Within r²SCAN+rVV10, polar Pca2₁ HfO2 containing La on 6.25% of cation sites together with compensating O-site vacancies on 1.56% of O sites (epitaxially strained to the (111) plane of the polar phase at -2% biaxial strain, in its own lowest-energy orientation, single Hf30La2O63 SQS) is found to have an effective coordination number of La of 6.8, a mean bond length of La of 2.391 Å, an effective coordination number of Hf of 6.6, a mean bond length of Hf of 2.115 Å, an effective coordination number of O of 3.3 and a mean bond length of O of 2.119 Å.